Calculations on N on C's site next to S on C's site in C [Fd-3m] with DFT (r2SCAN) yield a (+/2+) CTL above the VBM of 0.23 eV.
Calculations on a S self-interstitial in tetragonal Al₂CS [P-4m2] with hybrid DFT (HSE06) yield a (+/2+) CTL above the VBM of 0.49 eV and a (+/2+) CTL below the CBM of 0.70 eV.